DFT results

1. MoAl [Fd-3m, No. 227]: DFT (PBEsol) energy of formation -0.19 eV per atom
2. Nb2Pd9Bi [P4/mmm], neutral Pd vacancy (site 1 of 4), 24-atom cell, from the pure elements: r2SCAN meta-GGA defect formation energy 0.58 eV
3. monoclinic indium vanadate [C2/m, No. 12], Ge_In (site 2 of 2), sublattice concentration 1/4: optB88-vdW calculated widest gap near the Fermi level 1.340 eV, calculated gap between filled and empty levels 0.029 eV
4. Zr2PtSi2 [P4/mbm, No. 127], Ir_Pt, sublattice concentration 1/6: r2SCAN meta-GGA density of states within about 0.4 eV of the Fermi level 0.405 states/eV per atom
5. (11-20)-oriented CsGaBiH surface [P3m1, No. 156], film thickness 9.1 Å: AM05 (remark: doubtful: it includes the strain energy of another functional's geometry) surface energy 0.30 J/m²
6. Ru5Rh7 [P2/m, No. 10]: r2SCAN meta-GGA density of states within about 0.4 eV of the Fermi level 1.018 states/eV per atom
7. (110)-oriented pyrite-type GeN2 surface [Pa-3, No. 205], film thickness 8.3 Å: HSE06 hybrid DFT work function 5.03 eV
8. LiLuC2O6 [R-3, No. 148], Hg_Li, sublattice concentration 1/4: MGGAC net spin moment of the cell 0.998 μB, largest spin moment on one atom 0.481 μB
9. RbAuS2O8 [P-1, No. 2], neutral Au_i, supercell of 36 atoms: DFT-LDA net spin moment of the cell 1 μB, largest spin moment on one atom 0.373 μB
10. (001)-oriented Zr8CN2 surface [C2/m, No. 12], film thickness 9.7 Å: r2SCAN meta-GGA mean distance to the nearest neighbour 2.229 Å, distance between the film's outermost nuclei 7.606 Å, shortest distance between two atoms 2.197 Å
11. CaPdO3 [Cmcm, No. 63], S_O (5-fold site), sublattice concentration 1/30: DD-r2SCANH calculated widest gap near the Fermi level 2.183 eV, calculated gap between filled and empty levels 2.183 eV
12. Fe5Sn3 [Cmmm, No. 65]: DFT (PBEsol) volume 14.2 Å³ per atom